Simulation summary

1. L-Ta3LiO8: r2SCAN incompressibility 120 GPa
2. Pt7MgLu6 (3-2-12) (R-3): r2SCAN surface energy γ 1.24 J/m2
3. Tc3ReTl2O16 (1 0 0) (P-1): r2SCAN+rVV10 semilocal ionization energy 8.45 eV, CBM depth below vacuum (semi-local functional) 6.30 eV
4. SrAlSi (P-6m2), (10-12) surface: r2SCAN surface energy γ 0.94 J/m2
5. ScNi4Ge (Cmmm), (110) surface: RPBE RPBE molecular adsorption energy of N2 -1.33 eV
6. IrTi5O12 (F222): r2SCAN+U (remark: the magnetic order is undecided) total magnetic moment per atom 0.06 Bohr magnetons per atom
7. Zn2Mn10C5 (C2/m): r2SCAN maximum atomic magnetic moment μ_max 2.73 μ_B, Js 1.63 T, magnitude of the spin polarization at the Fermi level 39 %, energy gain of the FM state over the most stable alternative spin configuration 23 meV per magnetic atom
8. VTiNaO4 (Pnma): HSE06 calculated Eg^dir 2.19 eV
9. Ag15BiAl16Te8S24 (P1): r2SCANh calculated Eg 1.68 eV
10. Mg4W13Ru12 (I-43m), no spin: r2SCAN theoretical density 13.81 g cm⁻³, cohesive energy (E_coh) 6.32 eV/atom, Fermi-level density of states 0.743 per eV per atom
11. Mg5Sr3Se8 (R-3m): r2SCAN+rVV10 incompressibility 58 GPa
12. K2BaHgTe2 (P-3m1): HSE06 calculated Eg^dir 1.81 eV
13. IrCaSi (1 1 0) (P213): r2SCAN work function φ 2.75 eV
14. Ti10Li5B24 (P6/mmm): r2SCAN total magnetic moment per atom 0.00 Bohr magnetons per atom
15. AgCsSiTe3 (C2/m): r2SCAN+rVV10 enthalpy of formation -0.45 eV/atom
16. Pt8Hf6N3 (0001) (P-3): r2SCAN work function φ 4.69 eV
17. Pt8AsTe7 (R3m), (0001) surface: the study of adsorption in HSE06 (starting from r2SCAN's structures) (remark: on one of two sides that nearly tie) E_ads of CO (HSE06) 0.00 eV, HSE06 adsorption energy difference E_ads(H) − E_ads(CO) 0.00 eV
18. Ga8Te3S5 (R3m): optB86b-vdW theoretical density 4.52 g cm⁻³, energy relative to competing phases 58 meV/atom
19. ZnCdP4 (P21/c): r2SCAN incompressibility 68 GPa
20. AlGeO2(AsO4) (P1): r2SCAN+rVV10 interband spacing to the next-higher band at the electron band edge 3.58 eV, minimum splitting between the top two valence bands near the VBM 0.31 eV, mh* along the lightest direction 3.81 mₑ, largest principal effective mass of holes 21.03 mₑ, abs(Ev↑ − Ev↓) 0.00 eV, separation ΔE between the top valence band and the next lower band at the hole band edge 0.75 eV
21. Co3Sr4O10 (P21/c): r2SCAN (remark: the magnetic order is undecided) maximum atomic magnetic moment μ_max 0.79 μ_B, Js 0.17 T, energy gain of the FM state over the most stable alternative spin configuration -1 meV per magnetic atom
22. Sn2RhMg (P21/c): r2SCAN incompressibility 84 GPa
23. EuMg3B8F32 (P-1): r2SCAN+rVV10 energy relative to competing phases 24 meV/atom
24. Al4BaS7 (Pmn21): r2SCAN incompressibility 35 GPa